Calculated properties

crystal  space group  system  functional  remark  result
GaInS3  Cmc2_1  -  r2SCAN+rVV10  -  formation enthalpy -0.87 eV atom⁻¹
Ca2Mg3Ag  R-3m  -  PBEsol  -  cell volume per atom 25.3 Å³ per atom
Ag5In  R32  -  r2SCAN-L  -  cell volume per atom 18.4 Å³ per atom
Zn4HgTe5  R3m  -  PBEsol0+SOC  -  cell volume per atom 29.0 Å³ per atom
AuLiH2  R-3m  -  PBEsol on HSE06 bands+SOC  -  longitudinal hole mobility μh (along the stress, T = 300 K) 133.9 cm² V⁻¹ s⁻¹
PtRb2Se2  Immm  on the lattice of Rb2PtS2  HSE06  -  theoretical direct gap Eg,dir 2.821 eV
NaHF  C2/m  -  PBEsol  -  static dielectric constant ε0 3.9
Pb2SSe  I41/amd  at 2 GPa  r2SCAN  without LO-TO splitting  top zone-centre optical mode 186 cm^-1